First-principles data

* triclinic BiN₉ (space group P1̄, triclinic), neutral N-site vacancy (site 3 of 9), 40 atoms/cell: HSE06+D3(BJ) calculated max. energy gap near E_F 2.652 eV, calculated E_gap (HOMO-LUMO) 0.000 eV
* monoclinic As₃Ga₂In₂P (space group C2, monoclinic), C incorporated on the P sublattice, 1 of 4 replaced: DFT (LDA) calculated E_gap (HOMO-LUMO) 0.000 eV
* tetragonal AuRuTi₂ (space group P4/mmm, tetragonal): BEEF-vdW N(E) within ~0.2 eV of E_F 1.035 states/eV per atom, average electron speed at the Fermi level 2.977 10⁵ m/s
* orthorhombic CoLaSr (space group Cmcm, orthorhombic), (100) slab, 7.8 Å thick film: DFT (r2SCAN) N(E) within ~0.2 eV of E_F 0.929 states/eV per atom, near-E_F spin polarization -13.54 %, largest atomic spin magnetic moment 1.677 μ_B
* monoclinic AsCo₆P₅Ta₃ (space group C2/m, monoclinic), dopants on nearby sites: HSE03 (remark: doubtful: it includes the strain energy of another functional's geometry) energy of the pair relative to the two isolated defects -0.034 eV
* hexagonal AlGdPd (space group P6̄2m, hexagonal), (101̄0) slab, 12.4 Å thick film: PET-OMat-S (machine-learned potential) surface energy γ 1.06 J m⁻²
* SrZnBiH (space group P3m1), (11-20) surface, 11.2 Å film: DFT (PBEsol) ionization potential 4.26 eV
* cubic SbTa (space group P2₁3, cubic): r2SCAN+SOC N(E) within ~0.4 eV of E_F 0.640 states/eV per atom